DFT results

* (110) monoclinic BaInPd surface [No. 12], thickness t = 8.8 Å: DFT (PBEsol) surface energy 0.90 J/m²
* HfNbAu [P4/nmm], neutral Hf-on-Nb antisite, 24-atom cell: r2SCAN meta-GGA density of states within about 0.4 eV of the Fermi level 0.745 states/eV per atom